LAK gives ordered In0.5GaAl0.5O3 (Cm) (remark: doubtful: it includes the strain energy of another functional's geometry) a formation energy of -2.40 eV atom⁻¹. PET-OMat-S (machine-learned potential) gives Cu3VSe3S (R3m) a formation energy of -0.52 eV atom⁻¹. r²SCAN gives alpha-quartz silica (remark: doubtful: it includes the strain energy of another functional's geometry) a formation energy of -2.93 eV atom⁻¹. Measurements on it find a formation enthalpy of -910.86 kJ/mol (low quartz, 298.15 K, fluorine combustion calorimetry). PET-OMat-S (machine-learned potential) gives a two-dimensional (2D) nanosheet of NbW2S4Se2 (Cm) (1 layer) (remark: doubtful: it includes the strain energy of another functional's geometry) a formation energy of -0.83 eV atom⁻¹. PET-OMAD-S (machine-learned potential) gives ordered Hf0.8Zr0.2C (C2/m) a formation energy of -0.99 eV atom⁻¹. GGA-PBEsol gives VW2Ta3C6 (P-6) a formation energy of -0.02 eV atom⁻¹. PBE+D3(BJ) predicts that AlIn2Ga9Se3S9 (P31m) has a formation energy of -0.68 eV atom⁻¹. DFT-LDA gives a sheet of GeBiSbTe4 (P2/m) (1 layer) (remark: doubtful: it includes the strain energy of another functional's geometry) a formation energy of -0.10 eV atom⁻¹. DFT-LDA gives ordered SnS1.5Te0.25Se0.25 (Pm) (remark: doubtful: it includes the strain energy of another functional's geometry) a formation energy of -0.39 eV atom⁻¹. revPBE+D3(BJ) predicts that Zn2PBr (R3m) (remark: doubtful: it includes the strain energy of another functional's geometry) has a formation energy of -0.40 eV atom⁻¹. PET-OMat-S (machine-learned potential) gives Fe4CoPt2Ni (Cm) a formation energy of -0.12 eV atom⁻¹. GGA-PBE gives orthorhombic NiGe (Pnma) (remark: doubtful: it includes the strain energy of another functional's geometry) a formation energy of -0.24 eV atom⁻¹. PET-MAD-S 1.6 (machine-learned potential) predicts that cotunnite-type barium fluoride has a formation energy of -4.21 eV atom⁻¹. In the lab, BaF2 (Fm-3m) shows a formation enthalpy of -286 kcal/mol (298 K). revPBE gives RhTe2 (rhodium ditelluride) (Pnnm) (remark: doubtful: it includes the strain energy of another functional's geometry) a formation energy of -0.25 eV atom⁻¹. GGA-PBE gives a two-dimensional (2D) nanosheet of BiSc3Se2Te4 a formation energy of -1.06 eV atom⁻¹. PET-OMat-S+D3(BJ) (machine-learned potential) predicts that Mo2WSe3Te3 (Cm) has a formation energy of -0.40 eV atom⁻¹.